Simulation summary

With r2SCAN, we obtain for the (001) surface of Mg4Al3Cr4AsS16 (P2/m) a surface energy γ of 0.64 J/m².
Calculations on the (210) Cd5OS4 surface (I-4, no. 82) with r²SCAN+rVV10 yield a surface energy γ of 0.63 J/m².
With r²SCAN+rVV10, we obtain for the (110) Sm3Au3Sb4 surface (I-43d, no. 220) a surface energy γ of 1.21 J/m².
Calculations on the (30-31) ZrTi2 surface (P6/mmm, no. 191) with r2SCAN yield a surface energy γ of 1.98 J/m².
With r2SCAN, we obtain for the (10-13) CaAlGe2 surface (P-3m1, no. 164) a surface energy γ of 0.78 J/m².
Calculations on the (310) La3Bi5O12 surface (I-43m, no. 217) with r2SCAN yield a surface energy γ of 0.80 J/m².
With r2SCAN, we obtain for the (110) CoAl4 surface (Cmmm, no. 65) (without spin polarization) a surface energy γ of 1.39 J/m².
With r2SCAN, we obtain for the (110) Cu2MgSiTeSe3 surface (Pmn2_1, no. 31) a surface energy γ of 0.25 J/m².
Calculations on the (30-2) Zr2Ti3Si4 surface (P2_1/c, no. 14) with r2SCAN yield a surface energy γ of 2.22 J/m².
With r2SCAN, we obtain for the (310) surface of γ-Ge3N4 (Fd-3m) a surface energy γ of 2.00 J/m².
Calculations on the (102) W3Mn3B4 surface (Amm2, no. 38) with r2SCAN yield a surface energy γ of 3.15 J/m².
Calculations on the (010) surface of BaAuIn2 (Cmcm) with r2SCAN yield a surface energy γ of 0.52 J/m².
With r2SCAN, we obtain for the (311) Ti3Zn3C surface (Fd-3m, no. 227) a surface energy γ of 2.20 J/m².
Calculations on the (11-1) InAl31Sb16P16 surface (C2, no. 5) with r2SCAN yield a surface energy γ of 0.78 J/m².
Calculations on the (101) surface of Zn8GeSi7Sb16 (I-4) with r2SCAN (remark: may be polar) yield a surface energy γ of 0.67 J/m².
With r2SCAN, we obtain for the (112) surface of CaPtCd2 (Cmcm) a surface energy γ of 0.83 J/m².
Calculations on the (101) Hf4C2O surface (C2/m, no. 12) with r2SCAN yield a surface energy γ of 2.07 J/m².
Calculations on the (0001) Pd4H3 surface (R-3m, no. 166) with r²SCAN+rVV10 yield a surface energy γ of 0.93 J/m².
With r2SCAN, we obtain for the (10-1) ordered Sc0.25In0.75N surface (Cm, no. 8) a surface energy γ of 1.50 J/m².
With r2SCAN, we obtain for the (22-1) PbZn16Ti7O32 surface (C2/m, no. 12) a surface energy γ of 1.01 J/m².
With r2SCAN, we obtain for the (10-1) FeCo6Al3 surface (P2_1/m, no. 11) a surface energy γ of 2.59 J/m².
In experiments on Ti (P63/mmc), the mean surface energy is 1.7 J/m². Calculations on the (20-23) α-Ti surface (P6_3/mmc, no. 194) with r2SCAN yield a surface energy γ of 2.15 J/m².
With r2SCAN, we obtain for the (201) surface of Y3PtGe2 (Pnma) a surface energy γ of 1.21 J/m².
Calculations on the (001) surface of NbVP (Pnma) with r2SCAN yield a surface energy γ of 2.48 J/m².